Calculated properties

compound & space group & system & theory & remark & result \\
\hline
Hf$_{0.733}$Zr$_{0.267}$S$_{3}$ & No. 11 & random solid solution & HSE06 hybrid DFT & - & gaps to the conduction edge at other points (Γ) 2.00 eV; gaps to the conduction edge at other points (zone-boundary point k = (0.5, 0, 0)) 2.32 eV; gaps to the conduction edge at other points (zone-boundary point k = (0.5, 0, −0.5)) 2.46 eV \\
Cu$_{2}$InGaTe$_{2}$Se$_{2}$ & No. 5 & (110) surface, Te termination above Ga, from the bulk band edges & r2SCAN+rVV10 & - & electron affinity 4.56 eV \\
La$_{6}$SiSe$_{2}$S$_{3}$ & No. 12 & (001) surface, La termination above Se and, on the other side, S termination above La and Se & r2SCAN+rVV10 & - & mean surface energy 1.26 J/m²; mean tensile surface stress averaged over directions 0.3 N/m \\
PdGeSeS$_{2}$ & No. 12 & Ni$_{\mathrm{Pd}}$ defect, optimal growth conditions for forming the defect & r2SCAN+rVV10 with HSE06 band edges & - & formation energy with Fermi level at valence band top (charge +1) 0.18 eV; formation energy with Fermi level at valence band top (charge 0) 0.34 eV \\
Ba$_{4}$Ti$_{3}$O$_{10}$ & No. 139 & (001) surface, BaO termination above TiO$_{2}$ & r2SCAN meta-GGA & - & tensile surface stress averaged over directions 1.0 N/m \\
Ba$_{3}$NiTa$_{2}$O$_{9}$ & No. 164 & (01$\bar{1}$2) surface, half a layer of O termination above Ba, from the bulk band edges & HSE06 hybrid DFT & - & electron affinity 1.47 eV \\
HgIn4P4S & R3m & F on S's site & r2SCAN+rVV10 with HSE06 band edges & further charges may be stable & transition level above valence band (+1/-1) 1.14 eV; transition level below conduction band (+1/-1) 0.03 eV \\
ordered Hg$_{0.25}$Cd$_{0.75}$Cl$_{2}$ & No. 166 & Hg$_{\mathrm{i}}$ defect & HSE06 hybrid DFT & further charges may be stable & transition level above valence band (+2/+1) 2.40 eV; transition level below conduction band (+2/+1) 1.38 eV; transition level above valence band (+1/0) 2.49 eV; transition level below conduction band (+1/0) 1.29 eV \\
C40 NbGe$_{2}$ & - & dilute B$_{\mathrm{Ge}}$ defect & r2SCAN meta-GGA & - & heat of solution at saturation 2.35 eV; change of volume -7.9 Å³ per solute atom \\
Ruddlesden–Popper Sr$_{3}$Ti$_{2}$O$_{7}$ & No. 139 & F$_{\mathrm{O}}$ defect, 4e site at (0, 0, 0.31), most favorable growth conditions for the defect & r2SCAN with HSE06 band edges & - & formation energy with Fermi level in mid gap -1.81 eV \\
Ga$_{2}$S$_{3}$ & No. 44 & Zn$_{\mathrm{Ga}}$ defect, optimal growth conditions for forming the defect & r2SCAN with HSE06 band edges & further charges may be stable & formation energy with Fermi level in mid gap 0.17 eV \\
MnFe$_{3}$Al$_{2}$ & No. 65 & (010) surface, FeAl termination above MnFe & r2SCAN meta-GGA & - & work function 4.57 eV \\